| compound | space group | case | theory | remark | result |
|---|---|---|---|---|---|
| 3C-silicon carbide | No. 216 | P substituting for Si paired with B substituting for C, minimum-energy configuration at every charge state | HSE06 | not checked against measurements | relaxation volume (charge 0) 2.4 Å³; slope of the formation energy with tensile biaxial strain in the (001) plane (charge 0) -46 meV/%; slope of the formation energy with tensile strain under uniaxial stress along [110] (charge 0, minimum over orientations) -25 meV/%; slope of the formation energy with tensile strain under uniaxial stress along [110] (charge 0, maximum over orientations) -23 meV/% |
| monoclinic ZrO2 | P21/c | Pt on Zr's site, in its lowest form at each charge | DD-r²SCAN | not checked against measurements | relaxation volume (charge +1, Fermi level at the valence band top) 1.0 Å³; relaxation volume (charge +1, Fermi level at the conduction band bottom) 1.3 Å³ |
| monoclinic hafnium oxide | - | O vacancy paired with Sn substituting for Hf, minimum-energy configuration at every charge state | HSE06 | not checked against measurements | relaxation volume (charge -1, Fermi level at the valence band top) 5.4 Å³; relaxation volume (charge -1, Fermi level at the conduction band bottom) 5.3 Å³ |
| MgO | Fm-3m | Co on Mg's site, in its lowest form at each charge | r2SCAN | not checked against measurements | relaxation volume (charge -1, Fermi level at the valence band top) 3.2 Å³; relaxation volume (charge -1, Fermi level at the conduction band bottom) -6.6 Å³ |